Simulation summary

Formula; Space group; System; Functional; Remark; Isotropic HFCC for lanthanum-139 [MHz]; ¹³⁹La dipolar hyperfine term A_dip (A∥ = A_iso + 2A_dip) [MHz]
hexagonal La2O3; #164; Zr_La center, charge 0, spin 1/2, about Cs symmetry, nucleus: La with 7 O at 2.32 to 2.79 Å, 3.72 Å from the atom with the most spin; HSE06 hybrid DFT; "hardly checked against measurements for such a metal; this charge is never the stable one; the isotropic part lacks core polarization"; 47.9; -0.94